Simulation summary

1. Sn3SiS4Se4, sheet: PET-MAD-S 1.6+D3(BJ) (machine-learned potential) (remark: doubtful: the cell and its end members may not have kept one structure) energy of mixing from SiSSe and SnSSe as such sheets 34.58 meV/atom